DFT results

compound  space group  method  result
Ta5Se4 (tantalum selenide)  I4/m, no. 87  PET-MAD-S 1.6 (machine-learned potential)  GH 75.00 GPa; polycrystalline Young's modulus (Hill) 189.0 GPa; elastic constant C11 209.9 GPa; elastic constant C12 89.67 GPa; elastic constant C13 90.05 GPa; elastic constant C33 223.9 GPa
Ge4 Li4 Lu1 Pt4 Y3  P-43m, no. 215  PET-OMAD-S (machine-learned potential)  GH 28.39 GPa; polycrystalline Young's modulus (Hill) 78.24 GPa; frequency of the highest optical mode at Γ in the computed cell 345.6 1/cm; LiLuPtGe–LiYPtGe mixing energy (F-43m endmembers as reference) -0.031 meV atom⁻¹; isotropic Poisson ratio (VRH) 0.378; vL (polycrystal) 3.892 km/s